Simulation summary

Compound & Symmetry & Case & Method & Remark & Result \\
\hline
oxygen vacancy with incorporated fluorine near the interface of amorphous SiO2 on amorphous InGaZnO4, model 2 & - & a-InGaZnO4 side of interface 2, d = 1.3 Å & hybrid DFT (HSE06) & one site in one model; a lower structure may be missing; not checked against measurements & E_reaction (passivation, F2 reservoir) at EF = E_midgap of amorphous InGaZnO4, negative for exothermic -3.10 eV; passivation reaction energy at the midgap Fermi level of amorphous InGaZnO4, HF consumed and 1/2 H2 formed (negative if exothermic) -0.19 eV \\
NiAl & Pm-3m & (2 2 -1) surface, unreconstructed, vicinal to (110), lowest-energy edge termination in PBEsol at midway chemical potentials, whose least coordinated atom is Al with 7 neighbours, with 0.5 more Al atoms per period than the crystal and its terraces would have & RPBE on rescaled PBEsol geometries & not checked against measurements & γ_surf (chemical potentials midway between the pure elements' limits) 1.67 J m⁻² \\
clean m-HfO2(-111) & - & C atom (in C9H24HfN3; bonded to 3 H and N; C-N 1.46 Å) of the adsorbed product of the step Hf(NEtMe)4 → Hf(NEtMe)3* + NEtMe*, surface coverage 0.76 nm⁻² & PBEsol ΔSCF on r2SCAN+rVV10 geometries & not checked against measurements; the product may have lower forms & ΔBE(C 1s) relative to C bonded to 3 H and 1 N in Hf(NEtMe)4(g) -0.27 eV \\
SiO2(101) surface (α-cristobalite) bearing 4.9 OH/nm² as single silanols & - & reaction O-Sn(NMe2)3* + H → O-Sn(NMe2)2* + HNMe2 (ligand's removal by a hydrogen atom; following O-H* + Sn(NMe2)4 → O-Sn(NMe2)3* + HNMe2; the grafted Sn is bonded to one O of the surface), cell cross-section 1.63 nm² parallel to the surface & HSE06-D3(BJ)//r2SCAN+rVV10 with a ωB97M-V cluster correction & not checked against measurements & reaction energy with both reactants and products at infinite separation -1.58 eV; ΔE_rxn from the separated reactants to the adsorbed products, prior to desorption -2.48 eV; energy cost of desorbing the gaseous product from the surface 0.90 eV \\